Compound, Case, Functional, Remark, Result
α-cristobalite SiO₂(101) with a single-silanol surface concentration of 4.9 × 10¹⁴ cm⁻², "reaction O-SiH2(NHtBu)* + iPrOH → O-SiH2(OiPr)* + tBuNH2 (co-reactant's ligand exchange; following O-H* + SiH2(NHtBu)2 → O-SiH2(NHtBu)* + tBuNH2; the grafted Si is bonded to one O of the surface), A_cell = 1.63 nm²", rev-vdW-DF2//r2SCAN+rVV10, r2SCAN+rVV10 missed its lab check on barriers; a higher saddle may lie on the way; the by-product is still bonded, reverse barrier (from the adsorbed products) 0.11 eV
bare GaAs(110), "etch step *AsH2 + *AsH → *As + AsH3(g) (AsH3 forming from AsH2 and a neighbouring AsH; once the site has reacted with 3 HCl), 1.35 nm² cell", r2SCAN+rVV10, not checked against measurements; the initial surface may have a lower form; the product's form varies between like surfaces, reverse barrier (from the adsorbed products) 0.53 eV
"hydroxylated anatase TiO2(001), with 4.7 terminal OH per nm²", "reaction O-Ti(NEtMe)3* + H2O → O-Ti(NEtMe)2(OH)* + HNEtMe (co-reactant's ligand exchange; following O-H* + Ti(NEtMe)4 → O-Ti(NEtMe)3* + HNEtMe; the grafted Ti is bonded to one O of the surface), 1.28 nm² cell", rev-vdW-DF2//r2SCAN+rVV10, r2SCAN+rVV10 missed its lab check on barriers; a barrierless path may exist; a higher saddle may lie on the way; the saddle covers only a later part of the step; the saddle covers only part of the step; the starting surface has a lower form, reverse barrier (from an intermediate) 0.14 eV
normal C-C bond near the interface between SiO₂ and the polar faces of 4H-SiC (model 4), "1.1 Å into the 4H-SiC from interface 1, the Si face, (0001), of 4H-SiC against SiO2, total charge 0, reaction: C-C + H2S → C-SH + H-C", RPBE, "one path at one site in one model; an end point may not be fully relaxed; more than one step, with one saddle converged; the path dips below its end; not checked against measurements", reverse barrier 1.38 eV
"near-interface dangling-bond defect on a Si atom bonded to three O atoms, in SiO₂ on (001) silicon (model 2)", "2.6 Å into the amorphous SiO2 from interface 1, total charge 0, reaction: Si• + NH3 → Si-NH2 + H", HISS, "one path at one site in one model; the bonds that change differ from those named; the released atom ends up bonded, not free; only one step of a longer route, starting from an intermediate; not checked against measurements", reverse barrier 1.08 eV